r²SCAN run on monoclinic La2WO6 (P21/c, no. 14), neutral vacant La site, cell size N_atoms = 36 (remark: doubtful: two programs disagree under PBEsol) finished: net spin moment of the cell = 1 μB
DFT-LDA run on monoclinic Nb2VSe4 (C2/m, no. 12) (remark: not the ground state) finished: density of states within about 0.2 eV of the Fermi level = 0.440 states/eV per atom, spin polarisation near the Fermi level = 42.62 %, largest spin moment on one atom = 2.049 μB
DFT-LDA run on rhombohedral Mn5Al8 (R3m, no. 160), substitutional Cd impurity at the Al site (next to 9 Al and 3 Mn), 1 in every 16 substituted (remark: doubtful) finished: density of states within about 0.4 eV of the Fermi level = 0.581 states/eV per atom, spin polarisation near the Fermi level = -21.55 %, net spin moment of the cell = 10.78 μB, largest spin moment on one atom = 2.534 μB
HSE run on triclinic ordered Cd0.5Hg0.25Zn0.25S (P1, no. 1), neutral vacant S site (next to 3 Cd and 1 Zn), cell size N_atoms = 32 finished: theoretical widest gap near the Fermi level = 2.086 eV, theoretical gap between filled and empty levels = 2.086 eV
GGA-PBEsol run on cubic AgInSn (F-43m, no. 216) finished: lowest optical phonon at the zone centre (negative if imaginary) = 103.0 cm⁻¹
SevenNet-l3i5 (machine-learned potential) run on monoclinic La3NPSb (1 1 0) surface (P21/m, no. 11), 11.5 Å slab finished: surface energy = 0.7 J/m²
PBEsol+DMFT run on tetragonal spinel ZnV2O4, substitutional Ru impurity at the vanadium site, 1 in every 8 substituted finished: largest lasting moment of a d shell in the paramagnet = 1.847 μB, largest instantaneous moment of a d shell = 2.114 μB
HISS run on monoclinic SrCa5S6 (0 1 0) surface (C2/m, no. 12), 12.1 Å slab finished: electron affinity = 1.9 eV
r²SCAN run on monoclinic Ba3Pt7B2 (C2/m, no. 12), neutral vacant Pt site (13-fold site), 36-atom supercell, referenced to the pure elements finished: formation energy = 1.9 eV
vdW-DF-cx run on orthorhombic NbTa5W3 (Imm2, no. 44) finished: theoretical band gap = 0.0 eV
N12 run on LaRhSn (P-62m) finished: theoretical band gap = 0.0 eV [experiment: band gap = 0 eV (ZrNiAl type, a metal, no gap)]
DD-RSH-CAM run on orthorhombic LaBiAl2O6 (Imm2, no. 44), substitutional Si impurity at the Bi site, 1 in every 4 substituted finished: theoretical gap between filled and empty levels = 2.893 eV, net spin moment of the cell = 1 μB
r2SCAN+D3(BJ) run on HfZrSe4I4 (P1) finished: formation energy = -1.2 eV per atom
GGA-PBEsol run on Co2AsO4Cl (P21/m), Mo substituting for As, 1 in 4 finished: substitution energy = -2.5 eV
PBEsol+SOC run on hexagonal Fe3As (10-10) surface (P63/mmc, no. 194), 4.3 Å slab finished: density of states within about 0.2 eV of the Fermi level = 0.875 states/eV per atom, largest spin moment on one atom = 2.518 μB, largest orbital moment on one atom, in size = 0.060 μB
r²SCAN run on La2Cu2AlGa5 (Amm2) finished: volume = 19 Å³ per atom
GGA-PBEsol run on rhombohedral Ca3MnNiO6 (R-3c, no. 167), neutral Ni antisite on the Mn site, 44-atom supercell, referenced to the pure elements (remark: not the ground state) finished: formation energy = 3.0 eV
vdW-DF-cx run on hexagonal magnesium carbodiimide (11-20) surface (P63/mmc, no. 194), 8.1 Å slab (remark: doubtful: it includes the strain energy of another functional's geometry) finished: surface energy = 1.0 J/m²
HSE run on orthorhombic Al4N3P (Cmc21, no. 36), neutral H interstitial, cell size N_atoms = 48 finished: theoretical widest gap near the Fermi level = 1.384 eV, theoretical gap between filled and empty levels = 1.002 eV, net spin moment of the cell = 1 μB, largest spin moment on one atom = 0.204 μB
GGA-PBEsol run on tetragonal dinickel silicide (1 0 0) surface (P4/nmm, no. 129), 11.9 Å slab finished: work function = 4.8 eV [experiment: Ni2Si (Pnma): work function = 4.94 eV]
HSE run on tetragonal Sr4PbO5 (I4, no. 79), neutral Cu interstitial, cell size N_atoms = 30 finished: largest shift of a host atom = 1.060 Å
HSE run on rhombohedral MgZn6Se7 (R3m, no. 160), neutral vacant Zn site (site 3 of 6), 42-atom supercell, referenced to the pure elements (remark: doubtful: it includes the strain energy of another functional's geometry) finished: formation energy = 4.6 eV
GGA-PBEsol run on ScNbPt2Sn2 (Pmn21) finished: formation energy = -0.9 eV per atom
GGA-PBEsol run on orthorhombic V11Fe (0 0 1) surface (Immm, no. 71), 6.2 Å slab finished: work function = 4.9 eV
r²SCAN run on Sc3PdGa2, thin film exposing the (101) face, slab thickness ca. 9 Å, Miller indices {310} referred to the underlying cubic lattice finished: density of states within about 0.2 eV of the Fermi level = 0.678 states/eV per atom
r2SCAN+rVV10 run on cubic IrNiSi (F-43m, no. 216) finished: volume = 13 Å³ per atom
GGA-PBEsol run on In4Au3SnBi (P3m1), Cd substituting for In (site 2 of 4), 1 in 16 finished: substitution energy = 0.1 eV
HSE run on monoclinic ordered ZnSnP0.5Sb1.5 (C2, no. 5), substitutional Cu impurity at the Zn site, 1 in every 8 substituted (remark: doubtful: it includes the strain energy of another functional's geometry) finished: substitution energy = 0.8 eV
r²SCAN run on orthorhombic SrPb3S4 (Cmmm, no. 65), substitutional Sb impurity at the S site (next to 5 Pb and 1 Sr), 1 in every 16 substituted (remark: doubtful) finished: net spin moment of the cell = 0.407 μB, largest spin moment on one atom = 0.144 μB
HSE run on orthorhombic ZrRhP (Pnma, no. 62), substitutional Au impurity at the Rh site, 1 in every 8 substituted finished: density of states within about 0.4 eV of the Fermi level = 0.305 states/eV per atom
LAK run on MnB2TiO6 (R-3) finished: theoretical widest gap near the Fermi level = 1.703 eV, theoretical gap between filled and empty levels = 1.703 eV
r²SCAN run on ordered W0.5Mo0.5S2, substitutional vanadium impurity at the Mo site in a sheet, 1 in every 6 substituted finished: work function = 6.0 eV